Relaxed structures from a DFT study of a recoiling O atom in InGaZnO4; layered, Ga/Zn-ordered structure, axes b < a < c, bonded to 1 Ga and 3 In, 182-atom cell at 0 K, 60° from pointing at a bonded neighbour, on a line that passes 0.8 Å from the Zn atom 3.7 Å ahead

They can include metastable forms, forms that only their symmetry keeps from distorting, and reference structures, such as a clean host or a free molecule. Many lattices were held, and may come from another functional. Learned potentials proposed many of the starting structures, and made any amorphous part.

A supercell after a recoil (26 Ga, 26 In, 104 O and 26 Zn atoms), relaxed in r2SCAN:
182
Lattice="-9.5233 -3.3002 -8.601 7.7656 -6.6004 -8.5974 3.7603 -9.9006 8.5998" pbc="T T T"
Zn -0.873 -9.913 -15.982
O -3.75 -8.235 -14.076
O -0.922 -9.895 -14.001
In 0.07 -8.238 -13.055
In 0.056 -11.544 -13.015
In -2.812 -9.902 -12.981
O 1.045 -9.878 -12.04
O 1.017 -13.161 -11.942
O -1.835 -8.247 -11.882
O -4.698 -6.601 -11.935
O -1.841 -11.532 -11.836
O 3.888 -8.255 -11.782
Zn 1.03 -9.923 -10.119
Zn 1.038 -6.542 -10.06
Zn 0.981 -13.15 -9.955
Ga -1.888 -8.194 -9.978
Zn 0.975 -16.475 -9.91
Ga -1.841 -11.533 -9.903
Ga 3.857 -11.536 -9.855
Zn -4.746 -6.589 -9.942
Ga 3.873 -8.245 -9.839
O -2.793 -6.562 -9.786
Ga -7.63 -4.96 -9.847
O -2.77 -9.871 -9.717
O 0.048 -8.244 -9.699
O 2.944 -13.188 -9.629
O 2.925 -9.886 -9.612
O 2.949 -6.587 -9.63
O -0.015 -14.802 -9.549
O 0.015 -11.469 -9.53
O 5.726 -8.251 -9.545
O -5.77 -4.956 -9.534
O -1.818 -8.12 -7.902
O 4.011 -14.838 -7.775
Ga 0.009 -8.23 -7.784
O -1.849 -11.512 -7.728
O 3.881 -11.535 -7.69
O 3.883 -8.239 -7.692
O -7.606 -4.973 -7.692
O -1.862 -4.97 -7.677
O 0.906 -16.474 -7.615
O 0.903 -13.161 -7.58
O -4.832 -9.896 -7.62
O 6.661 -9.911 -7.606
Zn -2.849 -9.828 -7.56
O -4.797 -6.604 -7.566
O 6.665 -6.601 -7.604
Zn 2.888 -16.488 -7.365
Ga -0.011 -14.821 -7.406
Ga 5.735 -11.554 -7.405
O 0.84 -9.809 -7.356
Ga 5.748 -8.251 -7.414
Ga -5.743 -8.246 -7.4
O 0.865 -6.652 -7.389
Ga -5.744 -4.953 -7.43
Ga -0.012 -4.945 -7.354
Zn 2.883 -13.209 -7.342
Zn -2.86 -13.138 -7.286
Ga -0.019 -11.518 -7.349
Zn 2.859 -9.881 -7.319
Zn 2.872 -6.584 -7.319
Zn -2.847 -6.611 -7.175
O -2.422 -9.149 -5.683
O -0.001 -14.849 -5.462
O 5.769 -11.58 -5.464
O -5.794 -8.262 -5.461
O 5.747 -8.257 -5.471
O -5.759 -4.931 -5.493
O 2.857 -16.457 -5.391
O 5.781 -14.832 -5.381
O 2.873 -13.205 -5.36
O -0.007 -11.58 -5.399
O -3.141 -10.377 -5.35
O 8.592 -9.909 -5.36
O 0.013 -4.911 -5.417
O -2.903 -13.228 -5.298
O 2.831 -9.906 -5.321
O 2.848 -6.586 -5.325
O -2.898 -3.262 -5.346
O -2.887 -6.545 -5.208
In -4.858 -6.572 -4.372
In 3.867 -4.927 -4.351
In -4.802 -3.287 -4.381
In 0.96 -16.486 -4.348
In 6.726 -16.511 -4.293
In -1.927 -14.868 -4.322
In 3.826 -14.837 -4.321
In 0.972 -13.236 -4.338
In 3.854 -11.562 -4.341
In 9.568 -11.533 -4.329
In -4.936 -9.929 -4.277
In 6.705 -9.893 -4.34
In 3.832 -8.251 -4.343
In -1.93 -4.887 -4.303
In 0.96 -3.251 -4.317
In 6.718 -13.179 -4.244
In -1.9 -11.642 -4.196
In 0.995 -10.002 -4.24
In 1.036 -6.467 -4.232
In -2.058 -8.135 -3.833
O 4.795 -16.517 -3.387
O -0.932 -9.89 -3.371
O -0.908 -13.263 -3.267
O 4.8 -13.204 -3.288
O -6.806 -9.898 -3.293
O 4.806 -9.9 -3.335
O 1.84 -8.245 -3.255
O 4.817 -6.597 -3.349
O -0.848 -6.515 -3.317
O -0.947 -3.264 -3.303
O 7.649 -14.862 -3.173
O 1.939 -14.844 -3.207
O 1.939 -11.599 -3.178
O 7.657 -11.522 -3.188
O -4.077 -8.268 -3.205
O -3.896 -4.921 -3.187
O 1.962 -4.877 -3.17
O -3.899 -11.57 -3.147
O -2.054 -8.21 -1.432
Zn 4.754 -6.588 -1.376
Ga 1.907 -14.851 -1.25
Zn -0.966 -13.206 -1.286
Zn 4.769 -13.197 -1.299
Zn -0.991 -9.872 -1.312
Zn 4.776 -9.871 -1.342
Ga 1.885 -8.239 -1.252
Zn -0.979 -6.553 -1.269
Zn -1.011 -3.3 -1.319
Ga 7.657 -14.836 -1.233
Ga -3.877 -11.557 -1.23
Ga 1.926 -11.548 -1.231
Ga 7.65 -11.515 -1.239
Ga -3.919 -8.241 -1.234
Ga 1.918 -4.93 -1.227
O 6.748 -13.18 -1.057
O 0.984 -9.898 -1.107
O 6.747 -9.859 -1.077
O 0.993 -6.583 -1.092
O -4.796 -13.214 -1.018
O 1.015 -13.2 -1.027
O -2.001 -11.535 -0.984
O -4.811 -9.902 -1.024
O 3.739 -8.233 -1
O -2.051 -4.939 -0.96
O 0.964 -3.301 -1.038
O 3.771 -14.888 -0.904
O 9.51 -14.848 -0.943
O 3.779 -11.53 -0.937
O 3.774 -4.931 -0.94
O 7.659 -14.842 0.904
O -3.835 -11.543 0.893
O 1.919 -11.519 0.893
O 7.652 -11.512 0.899
O -1.092 -9.823 0.907
O 1.907 -8.239 0.874
O -1.103 -6.635 0.92
O 1.916 -4.963 0.89
O -1.066 -13.182 0.98
O 4.671 -13.198 1.006
O 4.693 -9.865 1.004
Ga 9.528 -14.84 1.189
Ga -1.978 -11.526 1.172
Ga 3.783 -11.523 1.204
Ga 3.766 -8.231 1.211
Zn 0.917 -13.186 1.266
Zn 6.654 -13.178 1.279
Zn 0.9 -9.883 1.276
Zn 0.892 -6.594 1.299
Zn 0.875 -3.318 1.258
Ga -1.977 -8.235 1.364
O -1.969 -11.507 3.096
O 3.759 -11.527 3.146
O 3.699 -8.258 3.153
O 6.61 -13.196 3.259
O 0.827 -9.897 3.255
O 0.812 -6.6 3.269
In 1.831 -11.529 4.278
In 4.704 -9.892 4.28
In 1.791 -8.255 4.279
O 2.793 -9.891 5.287
O 5.665 -11.538 5.42
Zn 2.752 -9.909 7.267
